DFT results

formula; case; method; remark; result
AlCl3 adsorbed on Al/Sc-terminated Al3Sc(111) precovered with 7.7 Br per nm²; 1.16 nm² cell; rev-vdW-DF2; this method missed its lab check on clean surfaces; surface binding energy of the adsorbate, Eb (negative if bound) -0.61 eV
SiH3Br surface species on ScSi(010) with Sc and Si in the topmost layer (axis lengths c < a < b); -; optB88-vdW//rev-vdW-DF2; "the same calculation in rev-vdW-DF2 missed its lab check; some starts fell apart, so it may be short-lived"; "surface binding energy of the adsorbate, Eb (negative if bound) -1.74 eV; formation energy (gas-phase references: SiH4, HBr, H2) -2.50 eV"
Ru(EtCp)2 adsorbed on hydroxylated monoclinic HfO2(-111), with 2.3 terminal OH, 2.3 bridging OH and 2.3 H2O per nm²; 0.76 intact molecules per nm²; ωB97M-V//r2SCAN+rVV10; not checked against measurements; adsorption energy, negative when adsorption is favourable -1.00 eV
SiH(CH3)3 on Cp-precovered Mo(110) (2.3 Cp/nm²); periodic surface cell of 1.75 square nanometres; rev-vdW-DF2; "this method missed its lab check on clean surfaces; an adsorbed state may be short-lived"; surface binding energy of the adsorbate, Eb (negative if bound) -0.69 eV
Al(N(CH3)2)3 adsorbed on Al/Ni-terminated NiAl(110) precovered with 1.2 iPr-amd per nm²; 1.64 nm² cell, iPr-amd: N,N'-diisopropylacetamidinate; RPBE//rev-vdW-DF2; the same calculation in rev-vdW-DF2 missed its lab check on clean surfaces; "surface binding energy of the adsorbate, Eb (negative if bound) 1.32 eV; weakening of adsorption relative to the clean surface (positive if weaker) 2.07 eV"
adsorbed CO2 on Ir(111) with preadsorbed CO at 7.8 per nm²; periodic surface cell of 1.03 square nanometres; r2SCAN+rVV10//rev-vdW-DF2; the same calculation in rev-vdW-DF2 missed its lab check on clean surfaces; "surface binding energy of the adsorbate, Eb (negative if bound) -0.24 eV; weakening of adsorption relative to the clean surface (positive if weaker) 0.02 eV"
SiH3N(CH3)2 on Si-terminated tetragonal WSi2(112) with 4.8 CH3 nm⁻² preadsorbed; periodic surface cell of 1.24 square nanometres; rev-vdW-DF2; this method missed its lab check on clean surfaces; surface binding energy of the adsorbate, Eb (negative if bound) -0.31 eV
SiH2Cl2 adsorbed on Si-terminated Mo3Si(110) precovered with 3.0 CO per nm²; 1.35 nm² cell; rev-vdW-DF2; "this method missed its lab check on clean surfaces; an adsorbed state may be short-lived; it may split as it lands"; "surface binding energy of the adsorbate, Eb (negative if bound) -1.46 eV; weakening of adsorption relative to the clean surface (positive if weaker) 0.10 eV"
NH2 adsorbate on a clean RuO2(110) substrate; 0.85 intact molecules per nm²; RPBE; "the same calculation in r2SCAN+rVV10 missed its lab check; the slab's magnetism is unchecked"; adsorption energy, negative when adsorption is favourable -2.14 eV
Mo(CO)6 on Si-terminated tetragonal MoSi2(112) with 8.5 CO nm⁻² preadsorbed; periodic surface cell of 1.65 square nanometres; RPBE//rev-vdW-DF2; "the same calculation in rev-vdW-DF2 missed its lab check on clean surfaces; the surface itself rearranges; the layer rearranges into a lower form than its reference; an adsorbed state may be short-lived; may include a further rebuilding of the surface; the layer is metastable"; "surface binding energy of the adsorbate, Eb (negative if bound) 2.99 eV; weakening of adsorption relative to the clean surface (positive if weaker) 1.98 eV"
CH3C(O)CHCCH2 adsorbate on the Al/Ru-terminated RuAl(110) facet; -; rev-vdW-DF2; this method missed its lab check; "surface binding energy of the adsorbate, Eb (negative if bound) -3.30 eV; formation energy (gas-phase references: CH4, H2O, H2) 3.97 eV"
CpZr(NMe2)3/Pd(111) (clean surface); 0.95 intact molecules per nm²; rev-vdW-DF2; the same calculation in r2SCAN+rVV10 missed its lab check; adsorption energy, negative when adsorption is favourable -2.66 eV
Ru(dmpd)2 adsorbed on Ru(10-15) precovered with 1.2 dmpd per nm²; 1.69 nm² cell, dmpd: 2,4-dimethylpentadienyl; r2SCAN+rVV10//rev-vdW-DF2; "the same calculation in rev-vdW-DF2 missed its lab check on clean surfaces; an adsorbed state may be short-lived"; "surface binding energy of the adsorbate, Eb (negative if bound) -3.63 eV; weakening of adsorption relative to the clean surface (positive if weaker) 1.71 eV"
SiH2(NEt2)2 adsorbed on 4H-SiC(0001), with one H on each top Si atom; 0.64 intact molecules per nm²; rev-vdW-DF2//r2SCAN+rVV10; not checked against measurements; adsorption energy, negative when adsorption is favourable -0.49 eV
SiMe3Cl adsorbed on bare tetragonal SrTiO3(001), SrO-ended; coverage 0.83 per nm², intact; r2SCAN+rVV10; "not checked against measurements; the real surface's reconstruction is left out; at best metastable, as a reacted form is lower in r2SCAN+rVV10"; adsorption energy, negative when adsorption is favourable -0.64 eV
SiH3(NMe2) adsorbed on AlN(10-10), with one NH2 on each top Al and one H on each top N; coverage 1.08 per nm², intact; ωB97M-V//r2SCAN+rVV10; not checked against measurements; adsorption energy, negative when adsorption is favourable -0.49 eV